Simulation summary

formula, case, functional, Cu-N bond length of the newly formed bond in the product [Å], H-O bond length of the newly formed bond in the product [Å]
"alpha-cristobalite SiO2 (101) surface, single silanol coverage 4.9 /nm²", "reaction O-Cu(hfac)* + N2H4 → O-Cu(NHNH2)* + Hhfac (co-reactant's ligand exchange; following O-H* + Cu(hfac)2 → O-Cu(hfac)* + Hhfac; the grafted Cu is bonded to one O of the surface), cell cross-section 1.63 nm² parallel to the surface", r2SCAN+rVV10, 1.79, 0.97